Simulation summary

Compound & Symmetry & System & Method & Remark & Result \\
\hline
zirconium diboride & P6/mmm & migration of the Os interstitial & PBEsol on r²SCAN geometries & not checked against measurements; may not be converged with the cell's size & solution energy at the highest saddle point, relative to bulk Os 12.87 eV \\
Ta & P42/mnm & Li migration by the interstitial mechanism & r2SCAN & not checked against measurements & solution energy at the highest saddle point, relative to bulk Li 3.82 eV \\
tungsten disilicide & I4/mmm & migration of the Sb interstitial & RPBE on r²SCAN geometries & not checked against measurements; may not be converged with the cell's size & solution energy at the highest saddle point, relative to bulk Sb 11.33 eV \\
molybdenum disilicide & I4/mmm & migration of the Rh interstitial & r2SCAN & not checked against measurements; may not be converged with the cell's size & solution energy at the highest saddle point, relative to bulk Rh 6.85 eV \\
HfB2 & P6/mmm & Al migration by the interstitial mechanism & optB86b-vdW on r²SCAN geometries & not checked against measurements; may not be converged with the cell's size & solution energy at the highest saddle point, relative to bulk Al 13.12 eV \\
tantalum nitride & P-62m & migration of the Zn interstitial & PBEsol on r²SCAN geometries & not checked against measurements; may not be converged with the cell's size & solution energy at the highest saddle point, relative to bulk Zn 10.20 eV \\